Computed values

Calculations on InGaTe$_{3}$ in Cc, no. 9 with G0W0 with the Wannier-Mott model (from r2SCAN) (remark: with the binding by the Wannier-Mott model) yield a calculated optical energy gap from BSE on top of G0W0 of 1.61 eV and a G0W0-BSE energy of the first direct exciton of 1.61 eV.